Computed values

Task: estimate the r²SCAN+rVV10 result for Li2BaSiTe4 [I-42m].
Answer: modulus of rigidity (G) 16 GPa and Young's modulus E 40 GPa

Q: What does r²SCAN give for ScZrN<sub>2</sub> [P-3m1]?
A: The modulus of rigidity (G) is 166 GPa and the Young's modulus E is 404 GPa.

Q: What does r²SCAN give for Ag2HgSiTe4 [I-4]?
A: The modulus of rigidity (G) is 14 GPa and the Young's modulus E is 39 GPa.

Task: estimate the r²SCAN+U result for LaMoO<sub>3</sub> [Pnma].
Answer: modulus of rigidity (G) 69 GPa and Young's modulus E 183 GPa

Q: What does r²SCAN give for Ba<sub>2</sub>BiAlO<sub>6</sub> [Fm-3m]?
A: The modulus of rigidity (G) is 94 GPa and the Young's modulus E is 231 GPa.

Q: What does r²SCAN give for TiGe<sub>7</sub>O<sub>16</sub> [P2/m]?
A: The modulus of rigidity (G) is 145 GPa and the Young's modulus E is 364 GPa.

Task: estimate the r²SCAN result for alpha-Zr<sub>5</sub>Si<sub>4</sub>.
Answer: modulus of rigidity (G) 89 GPa and Young's modulus E 221 GPa

Task: estimate the r²SCAN result for Pd<sub>4</sub>SnAs [Pnma].
Answer: modulus of rigidity (G) 36 GPa and Young's modulus E 101 GPa

Q: What does r²SCAN+rVV10 give for Zn4Sb2Te3 [P-4m2]?
A: The modulus of rigidity (G) is 22 GPa and the Young's modulus E is 56 GPa.

Q: What does r²SCAN give for HfZrCu [I4mm]?
A: The modulus of rigidity (G) is 54 GPa and the Young's modulus E is 141 GPa.

Task: estimate the r²SCAN+U result for CrVWO<sub>6</sub> [P4<sub>2</sub>nm].
Answer: modulus of rigidity (G) 99 GPa and Young's modulus E 258 GPa

Q: What does r²SCAN give for AgPbZrNbO6 [R3]?
A: The modulus of rigidity (G) is 57 GPa and the Young's modulus E is 149 GPa.

Q: What does r²SCAN give for Ta<sub>7</sub>Sb [F4<sub>1</sub>32]?
A: The modulus of rigidity (G) is 80 GPa and the Young's modulus E is 211 GPa.

Task: estimate the r²SCAN result for Hf<sub>7</sub>Cu<sub>10</sub> [Cmce].
Answer: modulus of rigidity (G) 59 GPa and Young's modulus E 157 GPa

Q: What does r²SCAN give for half-Heusler ThNiSn?
A: The modulus of rigidity (G) is 53 GPa and the Young's modulus E is 136 GPa.

Task: estimate the r²SCAN+U result for Pb<sub>2</sub>MgMoO<sub>6</sub> [Fm-3m].
Answer: modulus of rigidity (G) 68 GPa and Young's modulus E 178 GPa

Task: estimate the r²SCAN+rVV10 result for AlTiN<sub>2</sub> [P4/nmm].
Answer: modulus of rigidity (G) 226 GPa and Young's modulus E 536 GPa
In experiments on Ti0.5Al0.5N (alloy), the Young's modulus is 450 GPa (film, sputtered coating, approximate value, residual stress -1.5 GPa).

Task: estimate the r²SCAN+U result for Bi<sub>2</sub>FeGaO<sub>6</sub> [Pc].
Answer: modulus of rigidity (G) 40.6 GPa and Young's modulus E 108 GPa

Q: What does r²SCAN+rVV10 give for Sn3Ge4Si [R3m]?
A: The modulus of rigidity (G) is 41 GPa and the Young's modulus E is 100 GPa.

Task: estimate the r²SCAN+U+rVV10 result for vanadium(IV) fluoride [P2<sub>1</sub>/c].
Answer: modulus of rigidity (G) 24 GPa and Young's modulus E 57 GPa

Task: estimate the r²SCAN+rVV10 result for PbPtO2 [Imma].
Answer: modulus of rigidity (G) 21 GPa and Young's modulus E 58 GPa

Q: What does r²SCAN give for CsPt9CuSiAs2 [Amm2, no. 38]?
A: The modulus of rigidity (G) is 49 GPa and the Young's modulus E is 125 GPa.

Q: What does r²SCAN give for Y4NbN5 [C2/m]?
A: The modulus of rigidity (G) is 140 GPa and the Young's modulus E is 337 GPa.

Q: What does r²SCAN give for Ba<sub>2</sub>Sn<sub>3</sub>O<sub>8</sub> [C2/m]?
A: The modulus of rigidity (G) is 37 GPa and the Young's modulus E is 100 GPa.